Computed values

| Compound | Space group | System | Theory | Remark | Result |
|---|---|---|---|---|---|
| oxygen vacancy in amorphous Ga2O3 | - | number of atoms: 180, sample index: 4 | HISS + transition-state theory with r2SCAN prefactors | a learned potential made the glass; not checked against measurements; corrected for the glass's own relaxation; a lower path may be missing | log10 of the defect's diffusivity in cm²/s (at 100 °C, Fermi level at the conduction band minimum, with trapping at charge 0) -38.1; log10 of the defect's diffusivity in cm²/s (at 200 °C, Fermi level at the conduction band minimum, with trapping at charge 0) -30.2; log10 of the defect's diffusivity in cm²/s (at 300 °C, Fermi level at the conduction band minimum, with trapping at charge 0) -25.0; log10 of the defect's diffusivity in cm²/s (at 400 °C, Fermi level at the conduction band minimum, with trapping at charge 0) -21.4 |
| TiSi | Pnma | Hf migration by the vacancy mechanism, on Ti's site, paired with a vacancy of Ti, axes b < c < a | r²SCAN | - | Bader charge of Hf (in the lowest state) 1.35 e; magnetic moment of Hf (in the lowest state) 0 μB; relaxation volume (in the lowest state) 2.6 Å³; shortest Hf-Si distance (in the lowest state) 2.61 Å; shortest Hf-Ti distance (in the lowest state) 3.18 Å |
| SiO2 on 4H-SiC(1-100) | - | O atom (bonded to 2 Si at 1.60 to 1.61 Å with an angle of 148°; 4.8 Å from the defect's centre; 2.5 Å into the amorphous SiO2 from the interface) at an O vacancy (charge 0; 5.4 Å into the amorphous SiO2 from the interface) in a stack | HSE | one small model of the interface | intrinsic-atomic-orbital (IAO) charge of O (ground state) -0.92 e |
| aluminium nitride | - | boron-yttrium pair (B_Al–Y_Al), charge +1, spin 1/2, about Cs symmetry, nucleus: N with 3 Al at 1.91 to 1.94 Å and 1 Y at 2.96 Å, with the most spin | HSE | - | net p spin on the atom (in its PAW sphere) 0.511 electrons |
| amorphous mixed oxide of indium, gallium and zinc in the atomic proportions 5:1:3 | - | Zn atom (bonded to 4 O; 3.97 Å from the defect) at an O vacancy (charge 0; the missing O was bonded to 4 In; nearest metals In at 1.8 Å, In at 1.9 Å, In at 1.9 Å, In at 3.6 Å and In at 3.7 Å) | r²SCAN | not checked against measurements; a learned potential made the glass; with the core hole its sign may differ | initial-state Zn 1s binding-energy shift (relative to its element's mean in the defect-free film) -0.44 eV; initial-state Zn 1s binding-energy shift (relative to the same atom without the defect) 0.05 eV |
| bare Rh(111) | - | ordered monolayer of the sulfonic acid C6H6O3S (R-SO3H → RSO3* + ½ H2, R = phenyl), 4.02 molecules per nm², 2 per cell | optB88-vdW on rev-vdW-DF2 geometries | this kind of calculation missed its lab check; such changes were mostly too negative; noisy by about 0.05 eV | change in work function on coating -2.61 eV |
| initially bare Ge(100), with buckled dimers (p(2×2)), after adsorbing 0.8 HCl per nm² | - | 1.28 nm² cell | HSE06//r2SCAN+rVV10 | r2SCAN+rVV10 missed its lab check on level shifts | shift of the vacuum level from the unmodified surface (against the potential deep in the slab) 0.28 eV |
| Ruddlesden-Popper Ba4Ti3O10 | - | (001) film at +2% biaxial strain, space group Fmm2, the ideal Ruddlesden-Popper cell's axes a ≤ b | GGA-PBEsol | not checked against measurements | lattice constant a 4.079 Å; lattice constant b 4.079 Å; lattice constant c 28.589 Å; volume per formula unit 237.78 Å³; mean bond angle at the anions that join octahedra 172.0 degrees |
| HfO2 | Pca21 | La on Hf's site next to La on Hf's site, in its lowest form at each charge | r²SCAN | the pair may not be bound; its two charges lie on unlike sites or axes; not checked against measurements | transition level above valence band (0/-2) 0.20 eV; pressure coefficient of the transition level's height above the valence band (0/-2) 9 meV/GPa; pressure coefficient of the transition level's depth below the conduction band (0/-2) 2 meV/GPa |
| amorphous mixed oxide of indium, gallium and zinc in the atomic proportions 1:3:2 | - | Ga atom (bonded to 4 O; 3.91 Å from the defect) at an O vacancy (charge 0; the missing O was bonded to 2 Ga and 2 Zn; nearest metals Zn at 1.5 Å, Ga at 1.5 Å, Zn at 2.3 Å, Ga at 2.3 Å and Ga at 3.5 Å) | r²SCAN | such values missed their lab check; a learned potential made the glass | quadrupole coupling C_Q of ⁷¹Ga -3.0 MHz; field-gradient asymmetry η 0.68 |
| ScAl7N8 | Cm | vanadium incorporated on the scandium sublattice, atomically ordered alloy | DD-RSH-CAM | - | distance from the V atom to its nearest neighbour, N (charge -1) 2.04 Å; displacement of the V atom from the lattice site (charge -1) 0.04 Å |
| Si(100)-(2×1), with one Cl on each dimer atom | - | etch step (*Ge)SiCl3 + *Si-Cl → *Ge-*Si + SiCl4(g), where the two that stay were already bonded before the step (SiCl4 leaving, with a neighbour's Cl; once the site has reacted with 2 Cl2; Ge in place of two of the site's Si neighbours), 1.18 nm² cell | HSE06-D3(BJ)//r2SCAN+rVV10 | r2SCAN+rVV10 missed its lab check on desorption; a better way to the gas may need less; includes the strain of a crowded layer | desorption energy of the gaseous product 0.15 eV |
| cubic yttrium(III) oxide | Ia-3 | antimony incorporated on the yttrium sublattice (Sb_Y), Y site, CN = 6 (O), d_avg = 2.28 Å, M = 1 μB (q = -1), 0 μB (q = -2) | DD-r2SCAN | one charge is never the lowest (negative U); the host also self-traps holes; such values missed their lab check | vertical emission energy if radiative (hole capture at charge -2) 3.86 eV; vertical photoionization energy (hole release from charge -1) 6.15 eV |
| a single Mo adatom on Al(111) with Zr in a quarter of its top layer | - | - | transition-state theory on r2SCAN+rVV10 | not checked against measurements; the adatom is metastable, as it's lower once it enters or rearranges the surface; functionals disagree on its spin; the added element's arrangement is assumed; the prefactor is assumed, and may be tenfold off | rate per path of exchange with a surface atom (25 °C) 7.6e+08 s⁻¹; rate per path of exchange with a surface atom (100 °C) 3.9e+09 s⁻¹; rate per path of exchange with a surface atom (250 °C) 2.5e+10 s⁻¹; rate per path of exchange with a surface atom (400 °C) 7.2e+10 s⁻¹ |
| MgF2(s) | P42/mnm | etch reaction MgF2(s) + CH3COOH(g) → MgF(CH3COO)(g) + HF(g) | RPBE//r2SCAN+rVV10 | only r2SCAN+rVV10 has a lab check's verdict | overall reaction energy per atom removed 2.69 eV |
| Mo(N(CH3)2)3 adsorbed on Mo(321) pre-covered by 13.2 O atoms nm⁻² | - | surface cell area 1.67 nm² | rev-vdW-DF2 | this method missed its lab check on clean surfaces; the layer has a lower arrangement that the search missed | formation energy (against Mo(s), CH4(g), NH3(g) and H2(g)) 3.08 eV |
| a-InGaZnO4 (6.9 OH/nm²) | - | band of the umbrella of CH3 bonded to Ga (one mode per cell) at the reacting site after the step O-GaMe2* + H2O → O-GaMe(OH)* + CH4 (earlier: GaMe3 binds at O-H and loses Me as CH4), cell area 1.2 nm² | GGA-PBEsol | not checked against measurements; one small patch, and a learned potential made the glass; the product may have lower forms | infrared intensity (per cell, field normal to the surface) 3.7 km/mol |
| cubic Sc2O3 | Ia-3 | Zr migration by the vacancy mechanism, path: the lowest for long-range travel, on Sc's site, paired with a vacancy of Sc, charge -2 | HSE | a rival form or path lies close; not checked against measurements | lowest principal value of the saddle's elastic dipole less the ground state's orientation average (positive if it expands the crystal) -16.8 eV; middle principal value of the saddle's elastic dipole less the ground state's orientation average (positive if it expands the crystal) 0.0 eV; highest principal value of the saddle's elastic dipole less the ground state's orientation average (positive if it expands the crystal) 5.0 eV |
| hydrolysis of the Si–O bond in the SiO2 cluster model Si(OSiH3)(OH)2-OSiH3 by H2O in aqueous solution | - | 2 additional explicit water molecules, pure water, associative mechanism | r2SCAN-D4/SMD//B3LYP-D4 | this method missed its lab check; in ωB97M-V/SMD it lies below a neighboring minimum, so is no barrier from that side | Gibbs energy of the second transition state relative to the separated reactants (H transfer, 25 °C) 72.7 kJ/mol; Gibbs energy of the third transition state relative to the separated reactants (Si-O breaks and 2 H transfers, 25 °C) 72.0 kJ/mol |
| gallium(III) arsenide | F-43m | Ge substituting for As at the As core of a 30° Shockley partial, Burgers vector 1/6⟨112⟩, line along ⟨110⟩, glide plane (111), core structure: glide set, with its core atoms paired along the line, one defect per 16.0 Å of line | HSE06 on r2SCAN geometries | the same calculation in r2SCAN missed its lab check in Si; includes the potential of a charged line, which depends on the cell | binding energy to the dislocation (positive if they attract, Fermi level 0.12 eV above the valence band) 0.64 eV; binding energy to the dislocation (positive if they attract, Fermi level 0.93 eV above the valence band) 0.64 eV |
| Si3Ge:As (P-4m2, [As] = 3.8×10²⁰ cm⁻³, 1.04% of Si sites) | - | ordered alloy, charge-neutral dopants repeated periodically, Si_2Ge_2-coordinated site, cell at the pristine-host r2SCAN lattice, site symmetry mm2 (C2v), spin-orbit omitted | LAK on r2SCAN geometries | not checked against measurements; another form is close in energy, and other methods may prefer it | shift of the valence band edge on doping (aligned at the host's cores) -0.025 eV; spectral weight kept by the valence band edge 99 %; share of the valence band edge on As 0.6 %; shift of the conduction band edge on doping (aligned at the host's cores) -0.030 eV; spectral weight kept by the conduction band edge 99 %; share of the conduction band edge on As 1.3 % |
| amorphous mixed oxide of indium, gallium and zinc in the atomic proportions 1:4:1 | - | O atom (bonded to 2 In, 1 Ga and 1 Zn; 3.46 Å from the defect) at an O vacancy holding one H (charge +1; as H on metal; the missing O was bonded to 2 Ga and 1 Zn; nearest metals Ga at 1.9 Å, Ga at 1.9 Å, Zn at 2.3 Å, Zn at 3.6 Å and Zn at 3.7 Å) | r²SCAN | not checked against measurements; a learned potential made the glass; without the cell's charged background, about 0.2 eV higher per unit of positive charge; with the core hole its sign may differ | initial-state O 1s binding-energy shift (relative to its element's mean in the defect-free film) -0.37 eV; initial-state O 1s binding-energy shift (relative to the same atom without the defect) 0.13 eV |
| monoclinic ZrO2 | P21/c | Al on Zr's site next to F on O's site, charge +1, spin 1/2, on the O site with 3 Zr at a mean 2.09 Å, about C1 symmetry, nucleus: O with 1 Al at 1.98 Å and 3 Zr at 2.15 to 2.34 Å, 2.68 Å from the atom with the most spin | r2SCAN on HSE06 geometries | a lower, rearranged state exists; in a test radical the isotropic part was over 25% off the all-electron value | isotropic ¹⁷O hyperfine coupling a -3.75 MHz; axial ¹⁷O hyperfine coupling b (A∥ = a + 2b) -5.17 MHz |
| interstitial Ir in densified vitreous SiO2 | - | charge +1 e, most stable site in each amorphous cell, cell-averaged | r²SCAN | the glass is a bond-switching model | Bader charge of Ir 0.39 e; net spin moment 2 μB |
| rock salt Al0.67Sc0.33N with Hf on 4.17% of the cation sites and C on 4.17% of the anion sites | - | stress-free, one quasi-random Al30Sc16Hf2C2N46 cell | LDA | the same calculation in r2SCAN+rVV10 missed its lab check | energy relative to the wurtzite phase 6.1 meV per formula unit |
| reaction N2H4* → 2 NH2* on Ir(211) precovered with 1.6 hfac per nm² | - | 1.82 nm² cell, hfac: hexafluoroacetylacetonate | RPBE//rev-vdW-DF2 | any barrier to entering the layer is left out | energy of the transition state relative to the gas-phase reactant -1.66 eV |
| bare TiN(100) | - | ordered monolayer of the carboxylic acid C12H24O3 (R-COOH → RCOO* + ½ H2, R = 11-hydroxyundecyl) | optB88-vdW on rev-vdW-DF2 geometries | not checked against measurements; a small difference, which magnifies errors | reaction energy per added molecule (on going from 3.20 to 3.74 per nm², negative if favourable) -4.1 eV; reaction energy per added molecule (on going from 3.74 to 4.48 per nm², negative if favourable) -4.0 eV |
| inward diffusion of P at the stepped Ru(10-15) surface | - | 1.0 P atoms/nm², from its most stable site on the surface to that 2.15 to 4.3 Å deep | RPBE on rescaled rev-vdW-DF2 geometries | not checked against measurements; a lower route may have been missed | overall barrier (without zero-point energy) 5.89 eV |
| metastable Al-terminated θ-CuAl2(001)/N-terminated WC-type TaN(0001) coincidence interface with Si substituting for Al | - | area per solute 1.08 nm², supercell with 3:15 surface cells, rotation angle 15°, in-plane strains in TaN of 0.1% and -3.7% | GGA-PBEsol | the same calculation in r2SCAN missed its lab check; an idealized interface, with no sites tried inside the TaN; the clean interface may be only metastable; a lower structure may exist; the fracture surfaces are metastable; a lower, rearranged form isn't counted; the conductor would break within itself first | Rice-Wang change in the work of separation per solute atom (negative if embrittling) (solute on the CuAl2 fracture surface) -0.04 eV |
| zircon-type hafnium orthosilicate | - | iron incorporated on the hafnium sublattice (Fe_Hf), charge 0, spin 3, about C1 symmetry, nucleus: Hf with 8 O at 2.07 to 2.29 Å, 3.83 Å from the atom with the most spin | r2SCAN on HSE06 geometries | hardly checked against measurements for such a metal; the ground state is unsure; the isotropic part lacks core polarization | isotropic ¹⁷⁷Hf hyperfine coupling a -2.70 MHz; axial ¹⁷⁷Hf hyperfine coupling b (A∥ = a + 2b) -0.14 MHz |
| amorphous indium-zinc oxide (1:2 In:Zn) | - | Zn atom (bonded to 4 O at 1.94 to 1.97 Å), quenched, defect-free, sample ID 3 | r2SCAN with semicore states | such values missed their lab check; a learned potential made the glass | quadrupole coupling C_Q of ⁶⁷Zn 9.7 MHz |
| gas-phase reaction Cu[MeC(NMe)2] + H → Cu(CH3NC(CH2)NCH3) + H2 | - | Me-amd: N,N'-dimethylacetamidinate | ωB97X-D3(BJ) | - | activation entropy at 298 K and 1 bar (from separated reactants, doublet path) -98.7 J/(mol K); zero-point contribution to the activation enthalpy (from separated reactants, doublet path) -6.6 kJ/mol |